Calculated properties

hybrid DFT (HSE06) predicts that the (010) surface of Na2US3 (space group C2/m) (5.9 Å film) has a magnetic moment of 0.33 μB per atom.
DFT-PBEsol predicts that TaMnGe (10-10) (space group P-62m) (16.7 Å film) has a magnetic moment of 0.37 μB per atom.
DFT (r2SCAN) predicts that Mn2PAs (space group Pmn21) has a magnetic moment of 0.92 μB per atom.
DFT (r2SCAN) gives Co4Pd8NiPt3 (space group R3m) a magnetic moment of 0.78 μB per atom.